Computed values

With r²SCAN+U, we obtain for triclinic BBa3O6V (#2) a formation enthalpy of -2.9 eV/atom.